First-principles data

With r2SCAN+rVV10, we obtain for the band of the C-H stretch of CH3 bonded to N (the higher in wavenumber of 2 such; 2 modes per cell) at the reacting site before the step NMe2* → MeN=CH2* + H* (earlier: NMe2 is adsorbed alone) on bare Ru(0001) (1.0 nm² cell) a mean length of the stretching bonds of 1.098 Å and a Cartesian force constant between the bond's two atoms (along the bond) of 28.4 eV/Å².
With rev-vdW-DF2, we obtain for the band of the Si-O stretch of OH bonded to Si (2 modes per cell) at the reacting site after the step O-HfI3* + NH3 → O-HfI2(NH2)* + HI (earlier: HfI4 binds at O-H and loses I as HI) on hydroxylated α-cristobalite SiO<sub>2</sub>(101) (single silanols, 4.9 OH/nm²) (1.6 nm² surface cell) (remark: the product may have lower forms) a mean length of the stretching bonds of 1.625 Å.
With rev-vdW-DF2, we obtain for the band of the symmetric C-H stretch of CH2 bonded to C and Ga (one mode per cell) at the reacting site after the step O-H* + GaEt3 → O-GaEt2* + C2H6 on hydroxylated (-111)-oriented monoclinic HfO<sub>2</sub> surface with 2.3 × 10¹⁴ terminal and 2.3 × 10¹⁴ bridging OH per cm² (1.3 nm² surface cell) (remark: the product may have lower forms) a mean length of the stretching bonds of 1.105 Å.